Computed values

Crystal  Case  Theory  Remark  ¹⁷O NMR quadrupolar coupling parameter C_Q [MHz]
amorphous In-Ga-Zn oxide (In:Ga:Zn = 3:1:2)  O atom (bonded to 3 In at 1.99 to 2.19 Å), defect-free, quenched sample 4  LAK on r2SCAN geometries  such values missed their lab check; a learned potential made the glass  -4.73
low-density amorphous InGaZnO4 (5.53 g/cm³)  O atom (bonded to 1 Ga and 2 Zn; 3.06 Å from the defect) at an O vacancy (charge 0; the missing O was bonded to 1 In, 1 Ga and 1 Zn; nearest metals Zn at 1.4 Å, Ga at 1.7 Å, In at 1.9 Å, Zn at 2.8 Å and Zn at 3.4 Å)  LAK on r2SCAN geometries  such values missed their lab check; a learned potential made the glass  4.23
amorphous In-Ga-Zn-O (In:Ga:Zn = 5:1:6)  O atom (bonded to 1 In, 1 Ga and 1 Zn at 1.82 to 2.12 Å), melt-quench model no. 4, without defects  LAK on r2SCAN geometries  such values missed their lab check; a learned potential made the glass  4.47
amorphous In-Ga-Zn oxide (In:Ga:Zn = 10:1:1)  O atom (bonded to 3 In; 3.35 Å from the defect) at interstitial H (charge +1; as a hydroxyl; nearest metals In at 2.6 Å, In at 2.7 Å, In at 2.7 Å, Ga at 2.9 Å and In at 3.0 Å)  LAK on r2SCAN geometries  such values missed their lab check; a learned potential made the glass  5.40